{"compound": "slab of Si(100)-(2×1) with each dimer atom capped by one H and 0.8 caps per nm² subsequently exchanged for I", "system": "recoil ejection of SiI from the surface, whole SiI group kicked along the outward surface normal, 3 Si–Si bonds to the surface, group's Si atom 2.29 Å below the topmost atom, 1.18 nm² cell, 0 K", "method": "DFT-r2SCAN", "remark": "Bader's method divides the host's own bonds unreliably", "Bader charge on the kicked Si atom before the kick [e]": 0.34, "mean Bader charge on the bonded Si neighbors before the kick [e]": 0.24}